Simulation summary

- Ti2Rh [I4/mmm, No. 139], Rh-site Sr (Sr_Rh), 1 out of 9: r²SCAN substitution energy 6.34 eV
- La2Au4Al3Si [P-4m2], Pt substituting for Au (site 1 of 3), 1 in 16: PBEsol substitution energy -0.62 eV
- MgRuRhSi [F-43m, No. 216], Si-site Ga (Ga_Si), 1 out of 8: rev-vdW-DF2 (remark: doubtful: it includes the strain energy of another functional's geometry) substitution energy 0.61 eV
- Ge11Si5 [Cm, No. 8], Ge-site Sb (Sb_Ge) (site 8 of 11), 1 out of 33: HSE06 (remark: doubtful: it includes the strain energy of another functional's geometry) substitution energy 1.26 eV